{"formula": "tetragonal Ba2Pt3Sn4Ge", "sg": "P-4m2", "xc": "r²SCAN", "5p-projected electron count per Ba site in the occupied bands": 6.0, "barium 5p band centre (filled states only, Fermi level at zero) [eV]": -13.51, "5d-projected electron count per Pt site in the occupied bands": 9.1, "platinum 5d band centre (filled states only, Fermi level at zero) [eV]": -3.23, "5s-projected electron count per Sn site in the occupied bands": 1.5, "tin 5s band centre (filled states only, Fermi level at zero) [eV]": -7.48}
{"formula": "monoclinic CuAuSe3S", "sg": "P2_1/m", "xc": "r²SCAN", "3p-projected electron count per S site in the occupied bands": 4.3, "centre of gravity of the occupied S 3p states with respect to the top of the valence band [eV]": -4.49}
{"formula": "monoclinic K2US3", "sg": "C2/m", "xc": "r2SCAN+rVV10", "3p-projected electron count per K site in the occupied bands": 6.0, "potassium 3p band centre (filled states only, Fermi level at zero) [eV]": -14.28, "6d-projected electron count per U site in the occupied bands": 2.4, "5f-projected electron count per U site in the occupied bands": 2.9, "uranium 5f band centre (filled states only, Fermi level at zero) [eV]": -1.13, "3p-projected electron count per S site in the occupied bands": 4.8}
{"formula": "orthorhombic CaGaGe", "sg": "Pnma", "xc": "r²SCAN", "4p-projected electron count per Ge site in the occupied bands": 3.3, "germanium 4p band centre (filled states only, Fermi level at zero) [eV]": -3.05}
{"formula": "trigonal CsKSnF6", "sg": "P312", "xc": "r²SCAN", "5p-projected electron count per Sn site in the occupied bands": 0.7, "centre of gravity of the occupied Sn 5p states with respect to the top of the valence band [eV]": -2.34, "2p-projected electron count per F site in the occupied bands": 5.7, "centre of gravity of the occupied F 2p states with respect to the top of the valence band [eV]": -0.85}
{"formula": "cubic ZrPtZnIn", "sg": "F-43m", "xc": "r²SCAN", "4d-projected electron count per Zr site in the occupied bands": 3.3, "zirconium 4d band centre (filled states only, Fermi level at zero) [eV]": -3.08, "5d-projected electron count per Pt site in the occupied bands": 9.0, "platinum 5d band centre (filled states only, Fermi level at zero) [eV]": -4.12, "3d-projected electron count per Zn site in the occupied bands": 9.9, "zinc 3d band centre (filled states only, Fermi level at zero) [eV]": -8.27}
{"formula": "tetragonal La2Pt4As3P", "sg": "P-4m2", "xc": "r²SCAN", "5d-projected electron count per La site in the occupied bands": 2.1, "lanthanum 5d band centre (filled states only, Fermi level at zero) [eV]": -3.20, "4f-projected electron count per La site in the occupied bands": 0.2, "lanthanum 4f band centre (filled states only, Fermi level at zero) [eV]": -2.12, "5d-projected electron count per Pt site in the occupied bands": 8.8, "platinum 5d band centre (filled states only, Fermi level at zero) [eV]": -3.96}
{"formula": "Ba7Mn8V2O10F23", "sg": "Cmmm", "xc": "r2SCAN+U", "5p-projected electron count per Ba site in the occupied bands": 5.9, "barium 5p band centre (filled states only, Fermi level at zero) [eV]": -12.03, "3d-projected electron count per Mn site in the occupied bands": 5.0, "manganese 3d band centre (filled states only, Fermi level at zero) [eV]": -3.30, "3d-projected electron count per V site in the occupied bands": 2.9, "vanadium 3d band centre (filled states only, Fermi level at zero) [eV]": -4.75}
{"formula": "monoclinic Ba2CeSbO6", "sg": "C2/m", "xc": "r2SCAN+U", "5p-projected electron count per Ba site in the occupied bands": 5.9, "centre of gravity of the occupied Ba 5p states with respect to the top of the valence band [eV]": -13.77, "5d-projected electron count per Ce site in the occupied bands": 1.3, "centre of gravity of the occupied Ce 5d states with respect to the top of the valence band [eV]": -5.16, "4f-projected electron count per Ce site in the occupied bands": 1.3, "centre of gravity of the occupied Ce 4f states with respect to the top of the valence band [eV]": -0.55}
{"formula": "monoclinic AgAsOS", "sg": "P2_1", "xc": "r²SCAN", "2p-projected electron count per O site in the occupied bands": 4.8, "centre of gravity of the occupied O 2p states with respect to the top of the valence band [eV]": -4.48, "3p-projected electron count per S site in the occupied bands": 4.7, "centre of gravity of the occupied S 3p states with respect to the top of the valence band [eV]": -2.94}
{"formula": "tetragonal BaMg2AgAu", "sg": "I4mm", "xc": "r²SCAN", "5p-projected electron count per Ba site in the occupied bands": 6.0, "barium 5p band centre (filled states only, Fermi level at zero) [eV]": -13.93, "4d-projected electron count per Ag site in the occupied bands": 9.9, "silver 4d band centre (filled states only, Fermi level at zero) [eV]": -5.17, "5d-projected electron count per Au site in the occupied bands": 9.8, "gold 5d band centre (filled states only, Fermi level at zero) [eV]": -4.83}
{"formula": "tetragonal Cs2PuBr2Cl4", "sg": "I4/mmm", "xc": "r2SCAN+U", "5p-projected electron count per Cs site in the occupied bands": 6.0, "centre of gravity of the occupied Cs 5p states with respect to the top of the valence band [eV]": -6.50, "6d-projected electron count per Pu site in the occupied bands": 2.3, "5f-projected electron count per Pu site in the occupied bands": 4.9, "centre of gravity of the occupied Pu 5f states with respect to the top of the valence band [eV]": -1.61, "4p-projected electron count per Br site in the occupied bands": 5.4}